At the HSE level, Cd₂BeO₃ (Cmc2₁, orthorhombic) shows a formation energy of -1.58 eV/atom.

According to r2SCAN+rVV10, Rb7TlGe7SiTe12 (P1) has a formation energy of -0.50 eV/atom.

According to r2SCAN+rVV10, WS4 (Ama2) has a formation energy of -0.09 eV/atom.

According to r²SCAN, TaSi (Pnma, orthorhombic) has a formation energy of -0.43 eV/atom.